Computed values

According to AM05, a neutral vacancy on the Al sublattice (site 3 of 4) in kyanite (Al2SiO5) (supercell of 32 atoms) has a net spin moment of the cell of 3 μB and a largest spin moment on one atom of 0.502 μB. According to PBEsol, a neutral Ti vacancy in TiGeO4 (Cmmm) (24-atom cell) (remark: doubtful: the moment doesn't fit the electron count, so bands are partly filled on this k-mesh) has a net spin moment of the cell of 3.513 μB and a largest spin moment on one atom of 0.584 μB. According to r2SCAN, substitutional P on the C site (next to 1 In and 3 V) in rhombohedral InVC2 (R3m, rhombohedral) (7.14% P-doped) (remark: doubtful: the moment doesn't fit the electron count, so bands are partly filled on this k-mesh) has a net spin moment of the cell of 0.552 μB and a largest spin moment on one atom of 0.117 μB. At the PBE+D3(BJ) level, a neutral vacancy on the Mo sublattice in hexagonal W3MoS8 (P-6m2, hexagonal) (supercell of 48 atoms) (remark: doubtful: the moment doesn't fit the electron count, so bands are partly filled on this k-mesh) shows a net spin moment of the cell of 1.763 μB and a largest spin moment on one atom of 0.239 μB. At the PBE level, the neutral H interstitial in rhombohedral Na3AuS2 (R-3c, rhombohedral) (supercell of 24 atoms) shows a net spin moment of the cell of 1 μB and a largest spin moment on one atom of 0.399 μB. At the PBE level, substitutional Ga on the Zn site in trigonal Cd2ZnS2Se (P3m1, trigonal) (1 in every 4 substituted) (remark: doubtful) shows a net spin moment of the cell of 0.109 μB and a largest spin moment on one atom of 0.030 μB. According to PBE+D3, a neutral Si vacancy (site 1 of 2) in GeSi2N4 (P21/m) (28-atom cell) has a net spin moment of the cell of 3.999 μB and a largest spin moment on one atom of 0.363 μB. At the PBEsol level, a neutral vacancy on the Cs sublattice in B1 cesium fluoride (supercell of 32 atoms) shows a net spin moment of the cell of 0.972 μB and a largest spin moment on one atom of 0.073 μB. According to revTPSS, substitutional Mg on the Sn site in tetragonal Si2GeSn (P-4m2, tetragonal) (biaxial ε∥ = +2% on (001), 25% Mg) (remark: doubtful) has a net spin moment of the cell of 0.106 μB and a largest spin moment on one atom of 0.008 μB. At the r2SCAN level, substitutional N on the O site (6-fold site) in A-type yttria (P-3m1, trigonal) (11.1% N-doped) shows a net spin moment of the cell of 1 μB and a largest spin moment on one atom of 0.556 μB. At the HSEsol level, V substituting for Ti in ZrTiS4 (Pmmn) (1 in 4) shows a net spin moment of the cell of 1 μB and a largest spin moment on one atom of 1.007 μB. At the HSE06 level, substitutional Al on the Mg site (next to 1 Se and 3 Te) in orthorhombic Mg3SeTe2 (Imm2, orthorhombic) (1 in every 15 substituted) (remark: doubtful) shows a net spin moment of the cell of 1 μB. According to r2SCAN, substitutional Ni on the Ga site in cubic CdZnGa4O8 (F-43m, cubic) (1 in every 8 substituted) has a net spin moment of the cell of 1 μB and a largest spin moment on one atom of 0.913 μB. At the r2SCAN level, a neutral Mg vacancy (site 3 of 3) in MgZnO2 (Pm) (24-atom cell) shows a net spin moment of the cell of 2 μB and a largest spin moment on one atom of 0.454 μB. At the r2SCAN level, a neutral Sc vacancy (site 2 of 2) in Sc3InN4 (Pmmm) (32-atom cell) (remark: doubtful: the moment doesn't fit the electron count, so bands are partly filled on this k-mesh) shows a net spin moment of the cell of 2.184 μB and a largest spin moment on one atom of 0.228 μB. According to TPSS, a neutral vacancy on the Ga sublattice (site 3 of 3) in rhombohedral Ga3AlP3As (R3m, rhombohedral) (supercell of 32 atoms) (remark: doubtful: the moment doesn't fit the electron count, so bands are partly filled on this k-mesh) has a net spin moment of the cell of 1.376 μB and a largest spin moment on one atom of 0.160 μB. According to TPSS, the neutral H interstitial in cubic tungsten(VI) oxide (WO3) (Pm-3m, cubic) (supercell of 32 atoms) has a net spin moment of the cell of 1 μB and a largest spin moment on one atom of 0.371 μB. At the PBEsol level, substitutional Ge on the N site (site 1 of 2) in beta-silicon nitride (1 in every 16 substituted) (remark: doubtful) shows a net spin moment of the cell of 0.333 μB and a largest spin moment on one atom of 0.034 μB. At the PBE level, a neutral vacancy on the In sublattice in orthorhombic ScInN2 (Pmmn, orthorhombic) (supercell of 32 atoms) (remark: doubtful: the moment doesn't fit the electron count, so bands are partly filled on this k-mesh) shows a net spin moment of the cell of 1.929 μB and a largest spin moment on one atom of 0.152 μB. At the r2SCAN level, substitutional Sn on the Al site in cubic Cs2AgAlCl6 (Fm-3m, cubic) (1 in every 4 substituted) shows a net spin moment of the cell of 0.998 μB and a largest spin moment on one atom of 0.208 μB. At the PBE level, substitutional Hg on the In site in rhombohedral Fe2Co4InSb (R-3m, rhombohedral) (1 in every 4 substituted) shows a net spin moment of the cell of 45.44 μB and a largest spin moment on one atom of 2.964 μB. According to r2SCAN, substitutional Mn on the Si site in hexagonal SiGe (P-6m2, hexagonal) (1 in every 18 substituted) has a net spin moment of the cell of 3.007 μB and a largest spin moment on one atom of 3.593 μB. At the PBEsol level, the neutral P self-interstitial in triclinic In6AlPAs6 (P1, triclinic) (supercell of 28 atoms) (remark: doubtful: the moment doesn't fit the electron count, so bands are partly filled on this k-mesh) shows a net spin moment of the cell of 0.890 μB and a largest spin moment on one atom of 0.220 μB. According to PBE, substitutional Hg on the In site in a sheet of indium monotelluride (InTe) (1 in every 18 substituted) (remark: doubtful: a missing or small moment may come from starting with too little spin, or none) has a net spin moment of the cell of 0.000 μB and a largest spin moment on one atom of 0.000 μB. At the LDA level, substitutional Br on the Te site in a sheet of MoSTe (1 in every 12 substituted) (remark: doubtful) shows a net spin moment of the cell of 0.000 μB and a largest spin moment on one atom of 0.000 μB. At the PBEsol level, a neutral vacancy on the O sublattice (site 4 of 4) in orthorhombic HfWO5 (Pmma, orthorhombic) (supercell of 28 atoms) (remark: doubtful) shows a net spin moment of the cell of 0.166 μB and a largest spin moment on one atom of 0.034 μB. According to SCAN, substitutional Sn on the Al site (site 2 of 3) in rhombohedral GaAl3O6 (R3, rhombohedral) (8.33% Sn-doped) has a net spin moment of the cell of 1 μB and a largest spin moment on one atom of 0.361 μB. According to PBEsol, substitutional Se on the P site (site 3 of 5) in trigonal In5GaP5Sb (P3m1, trigonal) (20% Se-doped) (remark: doubtful) has a net spin moment of the cell of 0.000 μB and a largest spin moment on one atom of 0.000 μB. According to SCAN, the neutral H interstitial in β-lithium nitride (P6_3/mmc, hexagonal) (supercell of 24 atoms) (remark: doubtful) has a net spin moment of the cell of 0.951 μB. According to PBE, P substituting for S in a sheet of MoS2 (4.17% P) has a net spin moment of the cell of 0.946 μB and a largest spin moment on one atom of 0.131 μB. According to PBEsol, substitutional Mn on the Li site in tetragonal lithium indium oxide (LiInO2) (I4_1/amd, tetragonal) (1 in every 8 substituted) (remark: doubtful: the moment doesn't fit the electron count, so bands are partly filled on this k-mesh) has a net spin moment of the cell of 4.974 μB and a largest spin moment on one atom of 4.421 μB. At the PBEsol level, a neutral vacancy on the Zr sublattice in tetragonal HfZrSi2O8 (I-4m2, tetragonal) (supercell of 48 atoms) shows a net spin moment of the cell of 4 μB and a largest spin moment on one atom of 0.242 μB.